Simulation summary

w-aluminum nitride, Ga-on-Al substitution paired with an Al vacancy (Ga_Al–V_Al), charge 0, spin 3/2, about Cs symmetry, nucleus: Al with 4 N at 1.87 to 1.89 Å, 1.88 Å from the atom with the most spin, mean of 2 alike | r2SCAN on HSE06 geometries | quadrupole coupling eQVzz/h of ²⁷Al: 2.82 MHz | net spin on the atom (in its Voronoi cell): 0.002 electrons